Calculated properties

| crystal | space group | system | functional | remark | result |
|---|---|---|---|---|---|
| Ta at the coincidence interface of Mo(110) with Ru(0001) | - | one solute atom per 1.05 nm², matched at 15:16 surface cells, rotated by 24.7°, Ru strained by 3% and 0.9% | r2SCAN | this method missed its lab check; an idealized interface, with no sites tried inside the Ru | Rice-Wang change in the work of separation per solute atom (negative if embrittling) (solute on the Mo fracture surface) 0.14 eV; change in the work of separation per area (solute on the Mo fracture surface) 0.02 J/m² |
| low-cristobalite SiO2(101) with 4.9 single silanol groups per square nanometre | - | reaction O-H* + AlMe2(OiPr) → O-AlMe(OiPr)* + CH4 (first ligand exchange), surface supercell of 1.63 nm² | transition-state theory on r2SCAN+rVV10 | this method missed its lab check on barriers | log10 of the rate constant of crossing the barrier in s⁻¹ (from the adsorbed state, 100 °C) 7.0; log10 of the rate constant of crossing the barrier in s⁻¹ (from the adsorbed state, 200 °C) 8.4; log10 of the rate constant of crossing the barrier in s⁻¹ (from the adsorbed state, 300 °C) 9.3; log10 of the rate constant of crossing the barrier in s⁻¹ (from the adsorbed state, 400 °C) 9.9 |
| a-InZnO (In:Zn = 1:3) | - | O atom (bonded to 1 In and 4 Zn; 2.73 Å from the defect) at interstitial H (charge -1; as H on metal; nearest metals Zn at 1.7 Å, Zn at 1.7 Å, Zn at 2.9 Å, In at 2.9 Å and Zn at 3.1 Å) | LAK on r2SCAN geometries | such values missed their lab check; a learned potential made the glass; usually not the lowest form at this charge | quadrupole coupling C_Q of ¹⁷O 1.20 MHz |
| the Σ67 (337)[1-10] symmetric tilt grain boundary in diamond-cubic C | - | - | r2SCAN | a lower structure may exist | radius of the largest interstitial hole, to the nearest nucleus 2.06 Å |
| Si(100)-(2×1), with one H on each dimer atom | - | reaction H2 → H* + H* (opening one of the surface's Si-Si bonds), 1.18 nm² cell | rev-vdW-DF2//r2SCAN+rVV10 | not checked against measurements | reaction energy (from the separated reactants to the adsorbed products) -0.17 eV |
| gaseous W(NtBu)2Cl2 | - | - | PBE0-D3(BJ) | - | W-N distance (centre to ligand) 1.732 Å; W-Cl distance (centre to ligand) 2.282 Å; intrinsic atomic orbital charge on the central W 1.36 e; Bader charge on the central W 2.43 e |
| gas-phase reaction Nb(OiPr)5 + H2O → Nb(OH)(OiPr)4 + iPrOH | - | - | ωB97M-V//PBE0-D3(BJ) | not checked against measurements; the saddle lies below the separated products; the reactants first form a complex; the barrier from the reactants' complex may be much higher | activation enthalpy at 298 K (one step, from separated reactants) -20.8 kJ/mol; Gibbs energy of activation at 298 K and 1 bar (one step, from separated reactants) 31 kJ/mol; Gibbs energy of activation at 500 K and 1 bar (one step, from separated reactants) 66 kJ/mol; Gibbs energy of activation at 700 K and 1 bar (one step, from separated reactants) 101 kJ/mol |
| molybdenum disilicide (MoSi2) | I4/mmm | unsupported (101) film with a thickness of 1.19 nm, made, 12-atomic-layer slab, both surfaces Si-terminated, unrelaxed spacing of 0.99 Å to the subsurface Mo layer, T = 300 K, transport along [010] | PBEsol + non-self-consistent spin-orbit coupling on rescaled r2SCAN geometries | not checked against measurements | ballistic conductance per width (Fermi level shifted by -0.2 eV) 8.38 G₀/nm; ballistic conductance per width (Fermi level shifted by -0.1 eV) 8.29 G₀/nm; ballistic conductance per width (Fermi level shifted by +0.1 eV) 6.64 G₀/nm; ballistic conductance per width (Fermi level shifted by +0.2 eV) 5.24 G₀/nm |
| a free-standing (010) film of 10 cation layers cut from β (C2/m) Ga2O3 | - | indexed on a 12.2 × 3.0 × 5.8 Å cell, with 4 H2O taken up on each face per 69 Å² cell | r2SCAN+rVV10 | not checked against measurements | surface stress along the cell's 5.81 Å edge (positive if tensile) -0.59 N/m; surface stress perpendicular to the cell's 5.81 Å edge (positive if tensile) -0.29 N/m; magnitude of the shear surface stress along the cell's 5.81 Å edge 0.05 N/m |
| gaseous SiH2Me2 | - | name: dimethylsilane | CCSD(T)//ωB97X-D3(BJ) | not checked against measurements | vertical ionization energy 11.23 eV; adiabatic ionization energy 10.06 eV |
| InGaZnO4 in the amorphous state | - | In atom (bonded to 5 O; 3.64 Å from the defect) at an O vacancy holding one H (charge +1; as H on metal; the missing O was bonded to 1 In, 1 Ga and 1 Zn; nearest metals Ga at 2.0 Å, In at 2.3 Å, Zn at 2.5 Å, Ga at 2.8 Å and Ga at 3.2 Å) | HSE06 on r2SCAN geometries | such values missed their lab check, which had only other elements; a learned potential made the glass | quadrupole coupling C_Q of ¹¹⁵In 117 MHz |
| CO on Mo(110) precovered with 0.5 ML O in threefold hollow sites, (2×1) cell | - | molecular adsorption, coverage 0.89 nm⁻² | RPA@PBEsol//r2SCAN+rVV10 | not checked against measurements | adsorption energy (negative if bound) -0.71 eV |
| amorphous In-Ga-Zn oxide (In:Ga:Zn = 1:1:2) | - | O atom (bonded to 1 In and 3 Zn; 2.43 Å from the defect) at an O vacancy holding one H (charge -1; as H on metal; the missing O was bonded to 2 In and 2 Zn; nearest metals Zn at 1.6 Å, In at 1.9 Å, Zn at 2.3 Å, In at 2.8 Å and Zn at 3.5 Å) | r2SCAN | not checked against measurements; a learned potential made the glass; metals trap two of the electrons, and in HSE06 such forms are almost never as stable as charge +1; without the cell's charged background, about 0.2 eV higher per unit of positive charge; with the core hole its sign may differ | initial-state O 1s binding-energy shift (relative to its element's mean in the defect-free film) -0.09 eV; initial-state O 1s binding-energy shift (relative to the same atom without the defect) 0.08 eV |
| aqueous-phase [Cu(S2O3)(H2O)3] | - | square pyramidal, doublet, ligand bound by 1 S and 1 sulfuryl O; ligand, in any protonation state: thiosulfate | ωB97M-V/SMD//B3LYP-D4 with no outer waters | - | Wiberg bond order from Cu to the ligand's sulfuryl O 0.23; Wiberg bond order from Cu to the ligand's S 0.43; lowest Wiberg bond order from Cu to water 0.07; highest Wiberg bond order from Cu to water 0.16 |
| layered hexagonal (held flat) AlN with Gd on 8.33% of the cation sites | - | clamped to the wurtzite phase's (0001) plane at 0% biaxial strain, one quasi-random Al44Gd4N48 cell | PBEsol | not checked against measurements | energy relative to the wurtzite film 383.7 meV per formula unit |
| interstitial H atom at the coincidence interface formed by the RuAl(110) and Ti(0001) surfaces | - | lowest-energy interstitial site, 1 solute atom per 1.26 nm², 10:18 surface-cell match, 5.3° rotation, Ti strains of -2.2% and -4.2% | r2SCAN | not checked against measurements; an idealized interface, with no sites tried inside the Ti | segregation energy from an interstitial site in bulk RuAl (negative if bound) -0.84 eV |